{"formula": "gas-phase reaction Ni(tfac)2 → Ni(tfac) + tfac", "case": "tfac: trifluoroacetylacetonato", "xc": "ωB97M(2)//PBE0-D3(BJ)", "remark": "not checked against measurements; a ground state's spin is unsure", "bond-breaking enthalpy at 298 K [kJ/mol]": 375.1}
{"formula": "gas-phase reaction IrCp(chd) → Ir(chd) + Cp", "case": "chd: 1,3-cyclohexadiene", "xc": "PBE0-D3(BJ)", "remark": "not checked against measurements", "bond-breaking enthalpy at 298 K [kJ/mol]": 521.9, "entropy of reaction, ΔS_rxn (T = 298 K, P = 1 bar) [J/(mol K)]": 220}
{"formula": "gas-phase reaction PCl2(OiPr) → PCl2 + OiPr", "xc": "r2SCAN-D4//PBE0-D3(BJ)", "remark": "not checked against measurements", "bond-breaking enthalpy at 298 K [kJ/mol]": 347.1}
{"formula": "the gas-phase reaction SeHEt → SeH + Et", "xc": "CCSD(T)//PBE0-D3(BJ)", "bond-breaking enthalpy at 298 K [kJ/mol]": 261.8}
{"formula": "gas-phase reaction Ta(CF3)F4 → TaF4 + CF3", "xc": "ωB97M(2)//PBE0-D3(BJ)", "bond-breaking enthalpy at 298 K [kJ/mol]": 261.4}
{"formula": "gas-phase reaction ZrCl4 → ZrCl3 + Cl", "xc": "r2SCAN-D4//PBE0-D3(BJ)", "remark": "not checked against measurements", "bond-breaking enthalpy at 298 K [kJ/mol]": 481.3}
{"formula": "the gas-phase reaction BCl2(O2CH) → BCl2 + O2CH", "xc": "ωB97M-V//PBE0-D3(BJ)", "remark": "not checked against measurements", "bond-breaking enthalpy at 298 K [kJ/mol]": 552.7, "G(products) − G(reactants) at 298 K and 1 bar [kJ/mol]": 503, "G(products) − G(reactants) at 500 K and 1 bar [kJ/mol]": 468, "G(products) − G(reactants) at 700 K and 1 bar [kJ/mol]": 433}
{"formula": "gas-phase reaction Rh(acac)(C4H6) → Rh(acac) + butadiene", "case": "C4H6: butadiene, acac: acetylacetonato", "xc": "CCSD(T)//PBE0-D3(BJ)", "remark": "not checked against measurements; a ground state's spin is unsure", "bond-breaking enthalpy at 298 K [kJ/mol]": 327.4}
{"formula": "the gas-phase reaction AlMe3 → AlMe2 + Me", "xc": "PBE0-D3(BJ)", "remark": "not checked against measurements", "bond-breaking enthalpy at 298 K [kJ/mol]": 332.0, "entropy of reaction, ΔS_rxn (T = 298 K, P = 1 bar) [J/(mol K)]": 150}
{"formula": "gas-phase reaction Ni(CO)3(NMe3) → Ni(CO)3 + NMe3", "xc": "r2SCAN-D4//PBE0-D3(BJ)", "remark": "this method missed its lab check", "bond-breaking enthalpy at 298 K [kJ/mol]": 90.4}
{"formula": "gas-phase reaction Al(OiPr)3 → Al(OiPr)2 + OiPr", "xc": "CCSD(T)//PBE0-D3(BJ)", "remark": "not checked against measurements", "bond-breaking enthalpy at 298 K [kJ/mol]": 493.3}
{"formula": "gas-phase reaction Ag(hfac)(PF3) → Ag(hfac) + PF3", "case": "hfac: hexafluoroacetylacetonato", "xc": "ωB97M-V//PBE0-D3(BJ)", "remark": "not checked against measurements", "bond-breaking enthalpy at 298 K [kJ/mol]": 89.6, "G(products) − G(reactants) at 298 K and 1 bar [kJ/mol]": 43, "G(products) − G(reactants) at 500 K and 1 bar [kJ/mol]": 9, "G(products) − G(reactants) at 700 K and 1 bar [kJ/mol]": -25}
{"formula": "gas-phase reaction Fe(dmap)2 → Fe(dmap) + dmap", "case": "dmap: 1-dimethylamino-2-propoxo", "xc": "r2SCAN-D4//PBE0-D3(BJ)", "remark": "not checked against measurements; the functionals disagree widely; a ground state's spin is unsure", "bond-breaking enthalpy at 298 K [kJ/mol]": 426.4}
{"formula": "gas-phase reaction Hf(NMe2)(OMe)3 → Hf(NMe2)(OMe)2 + OMe", "xc": "ωB97M-V//PBE0-D3(BJ)", "remark": "not checked against measurements", "bond-breaking enthalpy at 298 K [kJ/mol]": 483.3, "G(products) − G(reactants) at 298 K and 1 bar [kJ/mol]": 436, "G(products) − G(reactants) at 500 K and 1 bar [kJ/mol]": 400, "G(products) − G(reactants) at 700 K and 1 bar [kJ/mol]": 364}
{"formula": "gas-phase reaction Cu(hfac)2(NH3) → Cu(hfac)2 + NH3", "case": "hfac: hexafluoroacetylacetonato", "xc": "r2SCAN-D4//PBE0-D3(BJ)", "remark": "this method missed its lab check", "bond-breaking enthalpy at 298 K [kJ/mol]": 57.3}
{"formula": "gas-phase reaction GaCpMe2 → GaMe2 + Cp", "xc": "CCSD(T)//PBE0-D3(BJ)", "remark": "not checked against measurements", "bond-breaking enthalpy at 298 K [kJ/mol]": 297.2}
{"formula": "gas-phase reaction ZnMe(iBu) → ZnMe + iBu", "xc": "ωB97M(2)//PBE0-D3(BJ)", "remark": "the same calculation in ωB97M-V missed its lab check", "bond-breaking enthalpy at 298 K [kJ/mol]": 300.1}
{"formula": "the gas-phase reaction Zr(iBu)Cl3 → ZrCl3 + iBu", "xc": "ωB97M(2)//PBE0-D3(BJ)", "remark": "not checked against measurements", "bond-breaking enthalpy at 298 K [kJ/mol]": 286.4}
{"formula": "gas-phase reaction MgCl(hmds) → MgCl + hmds", "case": "hmds: bis(trimethylsilyl)amido", "xc": "r2SCAN-D4//PBE0-D3(BJ)", "remark": "not checked against measurements", "bond-breaking enthalpy at 298 K [kJ/mol]": 372.5}
{"formula": "gas-phase reaction Zn(triaz)2 → Zn(triaz) + triaz", "case": "triaz: 1,3-diisopropyltriazenido", "xc": "ωB97M-V//PBE0-D3(BJ)", "remark": "not checked against measurements", "bond-breaking enthalpy at 298 K [kJ/mol]": 365.2, "G(products) − G(reactants) at 298 K and 1 bar [kJ/mol]": 299, "G(products) − G(reactants) at 500 K and 1 bar [kJ/mol]": 251, "G(products) − G(reactants) at 700 K and 1 bar [kJ/mol]": 203}
{"formula": "the gas-phase reaction SiCl3(OMe) → SiCl3 + OMe", "xc": "ωB97M(2)//PBE0-D3(BJ)", "remark": "not checked against measurements", "bond-breaking enthalpy at 298 K [kJ/mol]": 493.9}
{"formula": "gas-phase reaction Se(SH)2 → Se(SH) + SH", "xc": "ωB97M-V//PBE0-D3(BJ)", "remark": "not checked against measurements", "bond-breaking enthalpy at 298 K [kJ/mol]": 213.5, "G(products) − G(reactants) at 298 K and 1 bar [kJ/mol]": 169, "G(products) − G(reactants) at 500 K and 1 bar [kJ/mol]": 139, "G(products) − G(reactants) at 700 K and 1 bar [kJ/mol]": 110}
{"formula": "gas-phase reaction Hf(MeCp)(OH)3 → Hf(MeCp)(OH)2 + OH", "xc": "ωB97M-V//PBE0-D3(BJ)", "remark": "not checked against measurements", "bond-breaking enthalpy at 298 K [kJ/mol]": 517.8, "G(products) − G(reactants) at 298 K and 1 bar [kJ/mol]": 471, "G(products) − G(reactants) at 500 K and 1 bar [kJ/mol]": 440, "G(products) − G(reactants) at 700 K and 1 bar [kJ/mol]": 410}
{"formula": "the gas-phase reaction Mo(CO)5(NMe3) → Mo(CO)4(NMe3) + CO", "xc": "PBE0-D3(BJ)", "remark": "this method missed its lab check", "bond-breaking enthalpy at 298 K [kJ/mol]": 154.8, "entropy of reaction, ΔS_rxn (T = 298 K, P = 1 bar) [J/(mol K)]": 151}
{"formula": "gas-phase reaction Pb(OiPr)4 → Pb(OiPr)3 + OiPr", "xc": "PBE0-D3(BJ)", "remark": "not checked against measurements", "bond-breaking enthalpy at 298 K [kJ/mol]": 176.8, "entropy of reaction, ΔS_rxn (T = 298 K, P = 1 bar) [J/(mol K)]": 208}
{"formula": "gas-phase reaction W(SiMe3)Cl5 → WCl5 + SiMe3", "xc": "ωB97M-V//PBE0-D3(BJ)", "remark": "not checked against measurements; spin-orbit coupling is treated only roughly", "bond-breaking enthalpy at 298 K [kJ/mol]": 143.8, "G(products) − G(reactants) at 298 K and 1 bar [kJ/mol]": 93, "G(products) − G(reactants) at 500 K and 1 bar [kJ/mol]": 56, "G(products) − G(reactants) at 700 K and 1 bar [kJ/mol]": 20}
{"formula": "gas-phase reaction SnMe3(SiH3) → SnMe3 + SiH3", "xc": "ωB97M(2)//PBE0-D3(BJ)", "bond-breaking enthalpy at 298 K [kJ/mol]": 283.6}
{"formula": "gas-phase reaction BCl2(NHiPr) → BCl2 + NHiPr", "xc": "PBE0-D3(BJ)", "remark": "not checked against measurements", "bond-breaking enthalpy at 298 K [kJ/mol]": 535.8, "entropy of reaction, ΔS_rxn (T = 298 K, P = 1 bar) [J/(mol K)]": 195}
{"formula": "gas-phase reaction SiEt3 → SiEt2 + Et", "xc": "ωB97M-V//PBE0-D3(BJ)", "bond-breaking enthalpy at 298 K [kJ/mol]": 237.8, "G(products) − G(reactants) at 298 K and 1 bar [kJ/mol]": 182, "G(products) − G(reactants) at 500 K and 1 bar [kJ/mol]": 143, "G(products) − G(reactants) at 700 K and 1 bar [kJ/mol]": 105}
{"formula": "gas-phase reaction TiCl3(OMe) → TiCl3 + OMe", "xc": "ωB97M(2)//PBE0-D3(BJ)", "remark": "not checked against measurements", "bond-breaking enthalpy at 298 K [kJ/mol]": 401.3}
{"formula": "the gas-phase reaction SiCl2(OH2) → SiCl2 + H2O", "xc": "ωB97M(2)//PBE0-D3(BJ)", "remark": "not checked against measurements", "bond-breaking enthalpy at 298 K [kJ/mol]": 44.8}
{"formula": "gas-phase reaction InHEt2 → InEt2 + H", "xc": "r2SCAN-D4//PBE0-D3(BJ)", "remark": "not checked against measurements", "bond-breaking enthalpy at 298 K [kJ/mol]": 280.9}